First-principles data

compound; theory; nearest surface Rh distance from adsorbate P [Å]; nearest surface Al distance from adsorbate P [Å]; fluorine–phosphorus bond length in the adsorbate [Å]
PF2* on Al/Rh-terminated RhAl(110); rev-vdW-DF2; 2.25; 2.88; 1.61